Within HISS, Zn substituting for Al near the a-Al₂O₃/a-In₃GaZn₂O₈ interface (4.8 Å into the amorphous Al2O3 from interface 2, at a site bonded to 5 O, Fermi level at the VBM of amorphous In3GaZn2O8, against hcp Zn and fcc Al) (remark: one site in one model; a hybrid's energy for a metal is a doubtful reference; not checked against measurements) is found to have a formation energy (charge -1) of 7.42 eV.

A C atom (in C4H9S; bonded to 2 H and 2 C; one of 2 alike) of reacted BuSH (split into C4H9S (on Ru) and H (on Ru)) on clean RuAl(110) surface (θ = 1.00 nm⁻²) was studied in r2SCAN ΔSCF on r2SCAN+rVV10 geometries (remark: not checked against measurements; other products may be lower), where its core-level C 1s binding-energy shift (relative to C bonded to 2 H and 2 C in gaseous BuSH, the lower in binding energy of 2 such, after adding the adsorbate-free surface's work function) equals -1.22 eV, its initial-state part of the C 1s shift (relative to C bonded to 2 H and 2 C in gaseous BuSH, the lower in binding energy of 2 such, after adding the adsorbate-free surface's work function) equals 0.86 eV and its final-state (screening) part of the C 1s shift (relative to C bonded to 2 H and 2 C in gaseous BuSH, the lower in binding energy of 2 such, after adding the adsorbate-free surface's work function) equals -2.08 eV.

Vacancy-mediated migration of In in titanium(III) nitride (TiN) (Fm3̄m) (N sublattice, paired with V_N, rich limits at the elemental references or the onset of spontaneous vacancy formation, other compounds not considered) was studied in optB86b-vdW on r2SCAN geometries (remark: the same calculation in r2SCAN missed its lab check; an upper bound; diffusion in real samples may be far faster), where its activation energy of diffusion with equilibrium vacancies (Ti-rich) equals 3.04 eV and its activation energy of diffusion with equilibrium vacancies (N-rich) equals 5.55 eV.

Within HSE06 on r2SCAN geometries, an In atom (bonded to 6 O; 3.77 Å from the defect) at an O vacancy holding one H (charge +1; as H on metal; the missing O was bonded to 4 In; nearest metals In at 2.1 Å, In at 2.2 Å, In at 2.2 Å, In at 2.4 Å and In at 3.8 Å) in amorphous In-Zn oxide (In:Zn = 5:1) (remark: such values missed their lab check, which had only other elements; a learned potential made the glass; includes a lasting rearrangement of the glass) is found to have a quadrupole coupling C_Q of ¹¹⁵In of 147 MHz.

the surface step cyclo-CH₂CHCHCH₂CHCHCHCH* → cyclo-CCH₂CHCHCHCHCH₂CH* + H* on θ-CuAl₂(101) (Al/Cu termination) was studied in r2SCAN+rVV10//rev-vdW-DF2 (remark: not checked against measurements; the surface itself rearranges), where its reaction energy (each species adsorbed separately) equals -0.13 eV.

Within a mean-field microkinetic model on rev-vdW-DF2 (worse than guessing on published processes), thermal ALD of Ir on Ir(100) from Ir(EtCp)(chd), then O2 (doses: 10 Pa for 2 s then 100 Pa for 10 s, with 5 s purges, chd: 1,3-cyclohexadiene) (remark: this model missed its lab check; the model has no sink for the precursor's carbon, so any that stays limits growth; etching; that may be false, as this functional puts deposition too far uphill; the outcome rests on a by-product's vapour pressure, which is very unsure; etching may be this functional's error) is found to have a net Ir growth per cycle (400 °C) of -5.1 atoms/nm².

Within r2SCAN on HSE06 geometries, Taᵢ in alpha-aluminum(III) oxide (charge -1, spin 1, about C1 symmetry, nucleus: Al with 4 O at 1.81 to 1.91 Å, 2.34 Å from the atom with the most spin) (remark: this charge is never the stable one; the ground state is unsure; the isotropic part lacks core polarization) is found to have an isotropic ²⁷Al hyperfine coupling a of -31.0 MHz and an axial ²⁷Al hyperfine coupling b (A∥ = a + 2b) of -1.20 MHz.

gaseous PhOMe (name: anisole) was studied in binary-encounter-Bethe (BEB) theory on G0W0 levels//ωB97X-D3(BJ) (remark: not checked against measurements), where its total electron-impact ionization cross section at 10 eV equals 0.400 Å², its total electron-impact ionization cross section at 12 eV equals 1.12 Å², its total electron-impact ionization cross section at 15 eV equals 2.91 Å², its total electron-impact ionization cross section at 20 eV equals 6.70 Å², its total electron-impact ionization cross section at 30 eV equals 12.6 Å² and its total electron-impact ionization cross section at 50 eV equals 17.5 Å².

The Al_Si-As_Si complex in α-quartz silicon(IV) oxide (N↑ − N↓ equivalent to 1 μB at q = +1 and 0 μB at q = 0) was studied in DFT-r2SCAN (remark: this method missed its lab check), where its transition level above valence band (+1/0) equals 0.01 eV and its transition level below conduction band (+1/0) equals 6.59 eV.

the elementary step SiH₃CH₃* → CH₃* + SiH₃* on the Si-terminated C54-TiSi₂(111) slab bearing 17.6 Ti per nm² (periodic surface cell of 1.36 square nanometres) was studied in harmonic transition-state theory on r2SCAN+rVV10//rev-vdW-DF2 (remark: the same calculation in rev-vdW-DF2 missed its lab check on clean surfaces' barriers; the barrier may be far too high, as the path may not begin at the reactant's lowest pose; the program warned about an electronic state; the path may rise further; only an estimate, as no saddle converged; further bonds break past the saddle), where its log10 of the reaction probability per collision from the gas (300 °C) equals 0.0.

The reaction N2H4 → NHNH2* + H* (dissociative adsorption) on clean (1̄11) face of m-HfO₂ (computational cell spanning 1.31 nm^2) was studied in rev-vdW-DF2//r2SCAN+rVV10 (remark: not checked against measurements), where its adsorption energy before reaction (negative if bound) equals -1.94 eV, its reaction energy (from the separated reactants to the product) equals -1.06 eV and its reaction energy (from the separated reactants to the product, at the best site found) equals -1.72 eV.

Within r2SCAN+rVV10//rev-vdW-DF2, the reaction HfCpCl2* → HfCpCl* + Cl* on Si-terminated HfSi(210) (axes b < c < a) (remark: this method puts whole depositions too far uphill) is found to have a reaction energy (each species adsorbed separately) of 0.49 eV.

Within BEEF-vdW on rescaled rev-vdW-DF2 geometries, interstitial Si in the subsurface of Al-terminated Al₃Ti(110) (areal silicon concentration 1.4 nm⁻², lowest-energy configuration with the atom 2.15–5 Å below the surface) (remark: the same calculation in rev-vdW-DF2 missed its lab check on pure metals; metastable, as a structure with a displaced host atom lies over 1 eV lower) is found to have an absorption energy (Si taken from solid Si, negative if exothermic) of 1.42 eV.

Within ωB97X-D3(BJ), gaseous MoOCl2F2 is found to have a dipole moment of 0.10 D.

Rh_Ti in Ti₂AlC (P6₃/mmc) was studied in RPBE on r2SCAN geometries (remark: not checked against measurements), where its solution energy (against bulk Rh and bulk Ti) equals 1.31 eV.

An ordered monolayer of the carboxylic acid C5H10O2 (R-COOH → RCOO* + ½ H2, R = butyl) on bare θ-TaN(0001), ending in Ta (4.48 × 10¹⁴ molecules/cm², 1 per cell) was studied in optB88-vdW on rev-vdW-DF2 geometries (remark: not checked against measurements; noisy by about 0.05 eV), where its work function of the uncoated surface equals 5.27 eV.

Se_O in α-molybdic anhydride (Pnma) (Wyckoff position 4c, coordinated by 1 Mo at an average distance of 1.67 Å) was studied in r2SCAN+rVV10 with HSE06 band edges (remark: not converged with the cell's size; an unsure finite-size correction; a lower state may be missing), where its zero phonon line (electron capture at charge +6) equals 1.64 eV, its relaxation energy (electron capture at charge +6) equals 0.31 eV, its mean phonon energy (electron capture at charge +6) equals 62 meV, its lower bound on the Huang Rhys factor (electron capture at charge +6) equals 5.0, its classical barrier to nonradiative capture (electron capture at charge +6) equals 1.40 eV and its emission width at 300 K (electron capture at charge +6) equals 0.36 eV.

Within PBEsol on HSE06 geometries, Co on Ti's site in rutile TiO2 (P42/mnm) (charge 0, spin 1/2, about C1 symmetry, nucleus: Ti with 6 O at 1.88 to 2.01 Å, 3.5 Å from the atom with the most spin) (remark: not checked against measurements; a lower, rearranged state exists) is found to have a quadrupole coupling eQVzz/h of ⁴⁷Ti of -20.1 MHz.

Within PBE0-D3(BJ)//ωB97X-D3(BJ), the product complex of the gas-phase ligand exchange Cu(dmap)2 + Al(CH3)3 → Cu(dmap)(CH3) + Al(dmap)(CH3)2 (doublet; dmap: 1-dimethylamino-2-propoxide) (remark: not checked against measurements) is found to have an enthalpy at 298 K relative to the separated reactants of -223.8 kJ/mol.

Cl diffusing interstitially in tungsten monocarbide (WC) (P6̄m2) (Cl replacing C at rest, the C atom expelled, slowest diffusion direction, almost isotropic) was studied in RPBE + harmonic transition-state theory on rescaled r2SCAN geometries and vibrations (remark: not checked against measurements; the small cell strains the interstitial, raising its energy; the small cell strains the saddle, raising its energy; a lower path may have been missed; most of the impurity would be trapped at vacancies, so a measured diffusivity would be lower), where its log10 of the diffusivity in m²/s (100 °C) equals -67.7, its log10 of the diffusivity in m²/s (400 °C) equals -40.6, its log10 of the diffusivity in m²/s (800 °C) equals -28.0, its activation energy of diffusion (Arrhenius slope at 400 °C) equals 4.51 eV and its log10 of the diffusion prefactor D0 in m²/s (400 °C) equals -6.8.

solid Sc(C8H13O3)3 (C8H13O3 has SMILES CC([O-])=CC(=O)OC(C)(C)C) (molecular solid, P21/c, 4 f.u. per primitive cell, assumed isostructural with the iron analogue) was studied in r2SCAN-D4//rev-vdW-DF2 (remark: the same calculation in rev-vdW-DF2 missed its lab check on differences between like compounds), where its static sublimation energy (no vibrations) equals 143.0 kJ/mol, its sublimation enthalpy at 298 K (estimated as the static energy minus 2RT) equals 138.0 kJ/mol and its D4 dispersion part of the static sublimation energy equals 103.8 kJ/mol.

Within PBEsol ΔSCF on HSE06 geometries, an O atom (bonded to 3 Hf at 2.01 to 2.11 Å; 2.5 Å from the defect's centre; 4.5 Å into the amorphous HfO2 from the SiO2/HfO2 interface nearest the channel's upper face) at an O vacancy (charge 0; 3.5 Å into the amorphous HfO2 from the SiO2/HfO2 interface nearest the channel's upper face) in a stack of (001) silicon with HfO₂ over an interlayer of SiO₂ (remark: atoms' shifts narrowly missed their lab check; one small model of the interface; a final state kept from drawing electrons into an empty level; includes this model's interface dipole) is found to have a core-level O 1s binding-energy shift (relative to the mean line inside the amorphous SiO2 on the channel's upper face without the defect) of -1.45 eV, an initial-state part of the O 1s shift (relative to the mean line inside the amorphous SiO2 on the channel's upper face without the defect) of -0.15 eV and a final-state (screening) part of the O 1s shift (relative to the mean line inside the amorphous SiO2 on the channel's upper face without the defect) of -1.30 eV.

Vacancy-mediated migration of Sc in RuTi (Pm3̄m) (starting from Sc_Ru + V_Ru, lowest-energy pair with Sc moved to the Ti site) was studied in DFT-r2SCAN (remark: a structure wasn't relaxed in its final electronic state), where its Bader charge of Sc (at the transition state) equals 1.35 e, its magnetic moment of Sc (at the transition state) equals 0.09 μB, its relaxation volume (at the transition state) equals 9.4 Å³, its shortest Sc-Ru distance (at the transition state) equals 2.41 Å and its shortest Sc-Ti distance (at the transition state) equals 2.74 Å.

Within DD-r2SCAN, Au on Ge's site in rutile GeO2 (P42/mnm) (in its lowest form at each charge) (remark: not checked against measurements) is found to have a relaxation volume (charge -1, Fermi level at the valence band top) of 11.7 Å³ and a relaxation volume (charge -1, Fermi level at the conduction band bottom) of 3.4 Å³.